Calculated properties

r²SCAN+rVV10 on rescaled rev-vdW-DF2 geometries gives outward diffusion of C at the Si-terminated PtSi(011) surface (axes b < a < c, 1.3 C atoms/nm², from its most stable site up to 2.37 Å deep to that on the surface) (remark: not checked against measurements; a host atom moved far off its site; the saddle leads to a state with a displaced host atom) a ZPE-uncorrected overall barrier of 0.56 eV.